Calculated properties

Si diffusion along the bcc-Mo Σ13 (431)[-111] symmetrical tilt grain boundary
functional: r2SCAN
remark: this method missed its lab check
segregation energy, E_seg, with respect to the most stable bulk site in Mo (negative for attraction): -0.76 eV